Calculations on a TiAl2 contact to GaN(000-1) with r2SCAN with HSE06 band edges (remark: this method failed its lab check) yield an n-type Schottky barrier of 0.57 eV and a p-type Schottky barrier of 2.58 eV.
Calculations on a TiPt3 contact to InAs(001) with r2SCAN with HSE06 band edges (remark: this method failed its lab check) yield an n-type Schottky barrier of -0.26 eV and a p-type Schottky barrier of 0.51 eV.
With r2SCAN+rVV10 with HSE06 band edges, we obtain for monolayer InSe on Bi(01-12) (remark: this method failed a lab check: a barrier's change between two contacts, against spectra) an n-type Schottky barrier of 0.162 eV and a p-type Schottky barrier of 2.25 eV.
Calculations on NbN(100)/1L antimonene with r2SCAN+rVV10 with HSE06 band edges (remark: the sheet didn't stay whole; this method failed a lab check: a barrier's change between two contacts, against spectra) yield an n-type Schottky barrier of 0.676 eV and a p-type Schottky barrier of 0.793 eV.
With r2SCAN+rVV10 with HSE06 band edges, we obtain for Pbcn W2C(101) on P63/mmc YSF(0001) (remark: this method failed a lab check: a barrier's change between two metals on one substrate) an n-type Schottky barrier of 1.02 eV and a p-type Schottky barrier of 2.51 eV.
Calculations on Zr3Ir on AlGaN2(0001) with r2SCAN with HSE06 band edges (remark: this method failed its lab check) yield an n-type Schottky barrier of 1.01 eV and a p-type Schottky barrier of 3.17 eV.
Calculations on a NiGa contact to CdTe(001) with r2SCAN with HSE06 band edges (remark: this method failed a lab check: a barrier's change between two contacts on one III–V crystal; this method failed a lab check: a barrier's change between two nitrides or other such compounds on Si or Ge) yield an n-type Schottky barrier of 0.93 eV and a p-type Schottky barrier of 0.32 eV.
With r2SCAN with HSE06 band edges, we obtain for a C49-TiSi2 contact to AlSb(110) (remark: this method failed a lab check: a barrier's change between two contacts on one III–V crystal; this method failed a lab check: a barrier's change between two nitrides or other such compounds on Si or Ge) an n-type Schottky barrier of 0.76 eV and a p-type Schottky barrier of 0.81 eV.